Computed values

orthorhombic PdGe by r²SCAN => ρ 9.21 g/cm³, E_compound − E_competing phases -30 meV/atom, atomisation energy per atom 4.40 eV atom⁻¹, density of states at the Fermi energy 0.25 per eV per atom